First-principles data

Task: estimate the r²SCAN result for Fe4Ni3 in P-1.
Answer: lattice parameter a 5.011 angstrom, b 5.677 angstrom and cell parameter along the c axis 6.173 angstrom

Q: What does r²SCAN give for Ga substituting for Si (site 1 of 3) in Nb2W3Si3C8 in P3m1 (16.7% Ga) (remark: doubtful)?
A: The average distance from the impurity site to the 4 nearest atoms is 2.007 angstrom.

Q: What does LDA give for In substituting for Si in Rh5Ge2Si in Pbam (1 in 4)?
A: The density of electronic states g(E) within roughly 0.4 eV on either side of the Fermi level is 0.541 states/eV per atom.

Task: estimate the SevenNet-l3i5 (machine-learned potential) result for a LaRu₂Si₂N(100) slab in #139 (thickness t = 6.1 Å).
Answer: γ_surf 1.8 J m⁻²

Q: What does r2SCAN+SOC give for AgAuAl2 in P-1 (remark: doubtful: it includes the strain energy of another functional's geometry)?
A: The enthalpy of formation is -0.2 eV atom⁻¹.

Task: estimate the HSE result for a Zr₃Fe₂Ir(110) slab in #123 (thickness t = 4.5 Å) (remark: doubtful: it includes the strain energy of another functional's geometry).
Answer: γ_surf 1.5 J m⁻²

Task: estimate the GGA-PBEsol result for a Li₂AcBS₄(100) slab in #121 (thickness t = 6.3 Å).
Answer: γ_surf 0.7 J m⁻²

Q: What does r²SCAN give for LaY₂Ga₃N₆ in #5?
A: The alloy formation enthalpy from the P3121 parent compounds LaGaN₂ and YGaN₂ is -2.645 meV atom⁻¹.